At the r2SCAN+rVV10 level, a tetragonal P4mm PbTiO3(001) ferroelectric capacitor with V(001) electrodes under short-circuit boundary conditions (16 cation planes thick, ending in TiO2 below and PbO above, bcc V strained to fit the film, abrupt single-domain model) (remark: not checked against measurements; the electrode is strained by up to 7.9%; carriers spilled into the film in r2SCAN+rVV10, so barriers and fields reflect a pinned band edge, not the interface; sensitive to the k-mesh) shows a difference in average electron barrier height of the two interfaces (polarization up minus down) of 0.14 eV. According to r2SCAN on r2SCAN+rVV10 geometries, the reaction Ta-O + H2 → Ta-H + H-O of one molecule with one Ta-O bond in Ta2O5 in the amorphous state (single typical site: bond length 2.02 Å, Ta under attack with 6 O neighbors, departing O with 2 Ta neighbors and a bond angle of 167°) (remark: not checked against measurements; a learned potential made the glass; the search is unsure in glasses with a metal) has an insertion energy of the intact molecule from the gas phase to a site beside the bond in the empty glass of 0.07 eV. According to PBEsol on r2SCAN+rVV10 geometries, rutile TiO2 with 1 Zr for Ti in 8 formula units ((110) film clamped to the lattice of RuO2, space group P1, the ideal rutile cell's axes a ≤ b) (remark: not checked against measurements; functionals give different space groups; for one orientation of the dopants) has a mean Born dynamical charge of oxygen in the a direction of -3.15 e, a ⟨Z*bb⟩ of O of -3.14 e and an average Born effective charge of O along the c axis of -3.62 e. At the transition-state theory on r2SCAN+rVV10 level, the reaction O-H* + MoO2Cl2 → O-MoO2Cl* + HCl at a full inhibitor layer of acetylacetone (enol) (bound by Hacac + OH* → C5H7O2* + H2O; 3.0 per nm²), less one molecule per cell, on hydroxylated m-ZrO2(-111) with 4.5 × 10¹⁴ bridging OH/cm² (1.33 nm² supercell, gas pressure 10 Pa) (remark: not checked against measurements; from a constrained structure, not a true saddle; the reference layer relaxed to a lower form; with estimated vibrations) shows a log10 of the reactive sticking probability at 400 °C of 0.0. According to DFT (r2SCAN), an In atom (bonded to 6 O; 3.56 Å from the defect) at an O vacancy holding one H (charge +1; as H on metal; the missing O was bonded to 1 In, 1 Ga and 2 Zn; nearest metals Ga at 2.0 Å, Zn at 2.2 Å, Zn at 2.4 Å, In at 3.0 Å and Ga at 3.1 Å) in InGaZnO4 in the amorphous state (remark: not checked against measurements; a learned potential made the glass; without the cell's charged background, about 0.2 eV higher per unit of positive charge; with the core hole its sign may differ) has an initial-state In 1s binding energy relative to the average for indium in the defect-free film of -0.15 eV and an In 1s binding energy shift without final-state effects, relative to the same atom in the absence of the defect of -0.09 eV. At the HSE06 on r2SCAN+rVV10 geometries level, polar orthorhombic ZrO2 whose cation sites are 3.12% Y and 3.12% Sc, with 1.56% of the O sites vacant to compensate (zero stress, single Zr30YScO63 SQS, homogeneous polarization switching via Pbcm, O ions crossing the cation planes) shows a calculated Eg (at the transition state) of 4.76 eV. At the hybrid DFT (HSE06) level, O-site Si (Si_O) in bromellite (beryllium oxide) (remark: this charge state isn't settled) shows a nearest-neighbour Si–O distance, charge state +6 of 1.60 Å, an off-center displacement of Si (charge state +6) of 2.57 Å, a nearest-neighbour Si–O distance, charge state +4 of 1.70 Å, an off-center displacement of Si (charge state +4) of 1.24 Å, a nearest-neighbour Si–Be distance, charge state +1 of 2.08 Å and an off-center displacement of Si (charge state +1) of 0.11 Å. At the RPBE-D3//r2SCAN+rVV10 level, NH3 on AlN(0001) carrying F at a 3:4 ratio to the top Al atoms (molecular adsorption, coverage 1.00 nm⁻²) (remark: not checked against measurements; the slab has an unscreened polarization field; a bond of the surface opens) shows a binding energy to the surface (negative if bound) of -2.62 eV. According to ωB97X-D3(BJ), gaseous BCl(OH)⁻ (singlet, in loosely held pieces, anion of: chloro(hydroxo)boron) has a ZPE correction of 0.338 eV. At the transition-state theory on RPBE//r2SCAN+rVV10 level, the reaction Cl* + H* → HCl(g) (recombinative desorption) at neighbouring atoms of two dimers in one row (Si-Cl and Si-H) on otherwise clean 1 ML Si/Ge(001)-(2×1) (in-plane supercell area 2.56 nm²) (remark: r2SCAN+rVV10 missed its lab check on barriers; a state with two lone dangling bonds may have a lower, spin-polarized form; the products lie above the transition state; the saddle may be that of another motion) shows a log k (base 10, s⁻¹), 300 °C of -3.2, a log k (base 10, s⁻¹), 400 °C of -0.7 and a log k (base 10, s⁻¹), 500 °C of 1.2. According to binary-encounter-Bethe (BEB) theory on Hartree-Fock orbitals with an ωB97M-V threshold, gaseous Rh(C5Me5) (name: (pentamethylcyclopentadienyl)rhodium) (remark: not checked against measurements; Hartree-Fock's electronic state may differ from DFT's) has a σ_max (total electron-impact ionization) of 31.3 Å² and an electron impact energy at maximum σ_ion of 72 eV. At the BEEF-vdW on rescaled rev-vdW-DF2 geometries level, substitutional Si at the Rh site 4.3 Å below the Al/Rh-terminated RhAl(110) surface (remark: the same calculation in rev-vdW-DF2 missed its lab check on pure metals) shows an E_f(Si_Rh) with respect to solid Si and Rh of 3.47 eV.